V2WRh intermetallic (space group P4/mmm, no. 123), (110) surface, 6.4 Å slab; r²SCAN+SOC; vacuum work function 4.68 eV
SrMg4Ag2 (space group P42/mnm), (001) surface, 9.1 Å film; PBEsol; vacuum work function 3.44 eV
CoNiSi2 (space group Pmc21), (010) surface, 11.5 Å film; r²SCAN+rVV10; vacuum work function 4.22 eV
Sn3S4Se2, arsenic-for-selenium substitution in a sheet, 16.7% As-doped; PBEsol+D3(BJ); vacuum work function 6.03 eV
Ta3W2Mo (space group P4/mmm), (110) surface, 4.5 Å film; r2SCAN; vacuum work function 4.68 eV
francium vanadium telluride FrVTe2 (space group C2/c, no. 15), (001) surface, 11.3 Å slab; r²SCAN+D3(BJ) (remark: doubtful: the cell's symmetry or starting geometry may have kept it from a lower structure); vacuum work function 4.11 eV
Ru2NiGeSi2 (space group P4/mmm), (110) surface, 6.3 Å film; BEEF-vdW; vacuum work function 5.02 eV
platinum vanadium telluride PtV2Te6 (space group C2/m, no. 12), nanosheet, 1-layer; r²SCAN+D3(BJ); vacuum work function 5.07 eV
zirconium oxide Zr3O, film, in (10-10) orientation,, t ≈ 8 Å, outermost O atoms replaced with S; HSE06 (remark: doubtful: this k-mesh is coarse for a metal); vacuum work function 3.16 eV
titanium tantalum niobium nitride Ti2TaNbN4 (space group I4/mmm, no. 139), (100) surface, 10.8 Å slab; r²SCAN+SOC; vacuum work function 2.90 eV
BaBi5 (space group Immm), (100) surface, 7.6 Å film; r2SCAN (remark: doubtful: the cell's symmetry or starting geometry may have kept it from a lower structure); vacuum work function 3.88 eV
zirconium zinc gallium carbide Zr4ZnGaC2 (space group P-6m2, no. 187), (11-20) surface, 6.6 Å slab; HSE06; vacuum work function 2.88 eV
GeSiCSn (space group Pmm2, no. 25), (100) surface, 9.0 Å slab; r²SCAN+SOC; vacuum work function 4.76 eV
europium aluminum germanide EuAl2Ge2 (space group P-3m1, no. 164), (11-20) surface, 8.4 Å slab; rVV10+U+SOC; vacuum work function 3.68 eV
lanthanum gold germanide La2AuGe, film, in (110) orientation,, thickness ≈ 10 Å, indices referred to the ordered cell; vdW-DF-cx; vacuum work function 2.33 eV
gadolinium ruthenium boride GdRu2B2 (space group Fddd, no. 70), (010) surface, 4.4 Å slab; HSE06; vacuum work function 3.98 eV
scandium zirconium tin carbide ScZrSnC (space group P-6m2, no. 187), (11-20) surface, 8.3 Å slab; HSE03; vacuum work function 3.36 eV
indium sulfide, bromine-for-sulfur substitution (site 3 of 3) in a sheet, site fraction 1/12; r²SCAN+D4 (remark: doubtful); vacuum work function 4.23 eV
PtAg intermetallic, film, in (110) orientation,, thickness ≈ 8 Å, indexed as {100} in the underlying cubic cell; PBEsol; vacuum work function 4.99 eV
TiNb2Mo3 (space group Amm2), (010) surface, 9.1 Å film; r2SCAN; vacuum work function 4.59 eV
scandium indium nitride Sc6In2N (space group Fm-3m, no. 225), (111) surface, 15.4 Å slab; r²SCAN+SOC; vacuum work function 3.91 eV
Ru2CoNiAl4 intermetallic (space group I4/mmm, no. 139), (100) surface, 4.2 Å slab; HSE06; vacuum work function 4.79 eV
scandium nickel borocarbide (space group I4/mmm, no. 139), (100) surface, 5.0 Å slab; vdW-DF3-opt2; vacuum work function 4.51 eV
TiV3 intermetallic (space group Cmcm, no. 63), (001) surface, 6.3 Å slab; MVS; vacuum work function 4.83 eV